Simulation summary

compound; space group; case; theory; remark; result; measured
SrBe2PAs; I4mm; -; HSE06; -; electron effective mass m* 0.36 mₑ; -
rhombohedral Au3In2Sb5; R3m; -; HSE06; -; cell volume per atom 31.3 Å³ per atom; -
monoclinic GaInSb2Se2Te4; Pm; -; LDA; -; mean density of states in a window of roughly ±0.2 eV centred on EF 0.189 states/eV per atom; -
tetragonal GeMg2P4Sn; I-4; -; r2SCAN+rVV10; -; direction-averaged hole mass mh (harmonic mean) 0.332 mₑ; -
rhombohedral BaO8S2Sr; R-3; at a pressure of 15 GPa; r2SCAN; without LO-TO splitting; highest optical phonon frequency at Γ 1194 1/cm; -
MgAgInTe3; Cm; -; optPBE-vdW; -; cell volume per atom 35.2 Å³ per atom; -
tetragonal GaInSb2; I-42d; -; r2SCAN; -; ω_max(Γ) of the simulation cell 212.6 1/cm; -
V3Nb; P4/mmm; -; SevenNet-l3i5 (machine-learned potential); -; "single-crystal elastic constant C44 33.12 GPa; polycrystalline Poisson's ratio ν (Hill average) 0.395; longitudinal wave speed cL in a polycrystal 5.828 km s⁻¹; transverse acoustic velocity vT in polycrystalline form 2.431 km s⁻¹; elastic Debye temperature θD 333.5 K"; Nb0.25V0.75 (alloy, Im-3m): Debye temperature = 319 K (calorimetric)
Cu4SnGeS6; Cm; -; r2SCAN+D3(BJ)-ATM; -; ΔH_mix relative to Cu2GeS3 (Imm2) and Cu2SnS3 (Imm2) 2.985 meV atom⁻¹; -
orthorhombic AgCoIrNi; Pmm2; under uniaxial strain of -1% in the [010] direction; HSE06; -; magnetic moment 1.05 μB per atom; -
L21 InPd2Y; -; -; PBEsol; -; ρ(300 K) 23.1 μΩ cm; -
LaYRhGe; Amm2; -; MS-B86bl; -; "mean density of states in a window of roughly ±0.2 eV centred on EF 0.680 states/eV per atom; average vF 3.124 10⁵ m/s"; -